compound & method & remark & result \\
\hline
glassy Fe57Co32B11 & DFT (r2SCAN) & a learned potential made the glass & mass density (ρ) 7.862 g/cm3; mean coordination number ⟨r⟩ 12.4; mean bond length 2.500 Å; energy of formation from the elements 0.0415 eV/atom \\
(HfO2)0.87(ZrO2)0.13 glass & r2SCAN+rVV10 & a learned potential made the glass & mass density (ρ) 8.921 g/cm3; elastic modulus 149 GPa; average cation coordination number 6.47; mean bond length 2.113 Å; energy of formation from the elements -3.71 eV/atom \\
(SnO2)0.722(Ga2O3)0.112(In2O3)0.071(ZnO)0.095 glass & r2SCAN+rVV10 & a learned potential made the glass & mass density (ρ) 6.438 g/cm3; elastic modulus 125 GPa; average cation coordination number 5.56; mean bond length 2.050 Å; energy of formation from the elements -1.79 eV/atom \\
amorphous Al47Ca40Si13 oxide & r2SCAN+rVV10 & a learned potential made the glass & mass density (ρ) 2.894 g/cm3; elastic modulus 83.4 GPa; average cation coordination number 4.91; mean bond length 2.067 Å; energy of formation from the elements -3.26 eV/atom \\
As18Se82 glass & r2SCAN+rVV10 & a learned potential made the glass & mass density (ρ) 4.278 g/cm3; elastic modulus 12.7 GPa; mean coordination number ⟨r⟩ 2.17; mean bond length 2.391 Å; energy of formation from the elements 0.0409 eV/atom \\